First-principles data

gaseous ReO3(OH), name: hydroxotrioxorhenium by ωB97M-V//ωB97X-D3(BJ) => change in the cation's energy on relaxing from the neutral's geometry -0.42 eV, change in the anion's energy on relaxing from the neutral's geometry -0.79 eV